Simulation summary

Compound, Symmetry, System, Method, Remark, Isotropic hyperfine parameter a for ¹⁷O [MHz], Anisotropic part b of the ¹⁷O hyperfine interaction (A∥ = a_iso + 2b) [MHz], ¹⁷O quadrupole coupling constant [MHz], EFG asymmetry parameter η, net unpaired spin inside the atomic Voronoi polyhedron [electrons], s contribution to the site's PAW-sphere spin magnetisation [electrons]
monoclinic hafnium oxide, "P21/c, no. 14", "S incorporated on the O sublattice next to a Hf vacancy, charge -1, spin 1/2, on the O site with 3 Hf at a mean 2.08 Å, about C1 symmetry, nucleus: O with 3 Hf at 2.05 to 2.10 Å, 2.76 Å from the atom with the most spin", hybrid DFT (HSE06), this charge is never the stable one, -6.98, -1.93, 1.53, 0.27, 0.013, 0.001